Computed values

Compound & System & Functional & Remark & Lower bound on log10 of the uptake rate on chlorine-terminated silicon relative to HfO2 at 250 °C & Lower bound on log10 of the uptake rate on chlorine-terminated silicon relative to HfO2 at 400 °C & Lower bound on log10 of the uptake rate on chlorine-terminated silicon relative to HfO2 at 550 °C & log10 uptake rate ratio (Cl-terminated Si/HfO2, 250 °C, upper bound) & log10 uptake rate ratio (Cl-terminated Si/HfO2, 400 °C, upper bound) & log10 uptake rate ratio (Cl-terminated Si/HfO2, 550 °C, upper bound) \\
\hline
(100)-oriented Si substrate (2×1, every dimer atom bonded to one Cl) relative to an amorphous HfO2 substrate (6.7 OH/nm²) & initial uptake of MoO2Cl2 with no inhibitor, precursor at 10 Pa & transition-state theory on optB88-vdW//r²SCAN+rVV10 (no better than guessing on published processes) & r2SCAN+rVV10 missed its lab check on sticking probabilities; first steps on ideal surfaces, not a film's selectivity; one patch of a glass that a learned potential made; the limits are for a further step that takes 1 s or no time; this approach missed its lab check on selectivity & -13.8 & -14.7 & -15.2 & -7.0 & -6.6 & -6.2 \\